When CCHC(C)O_ads on ruthenium (10-11) is calculated with optB88-vdW//rev-vdW-DF2 (remark: the same calculation in rev-vdW-DF2 missed its lab check), the formation energy E<sub>f</sub> with respect to gaseous CH<sub>4</sub>, H<sub>2</sub>O and H<sub>2</sub> is 4.06 eV.